When an O monomer on Au(100) is calculated with r2SCAN+rVV10, the shortest interatomic distance to Au at the top of the lowest hopping barrier is 2.05 Å, the height above the topmost atom of the clean surface at the saddle point of the lowest-barrier hop is 1.16 Å, the Bader charge at the transition state for the most favourable hop is -0.80 e and the Hirshfeld spin moment (absolute value) of the diffusing adatom at the top of the lowest hopping barrier is 0.00 Bohr magnetons.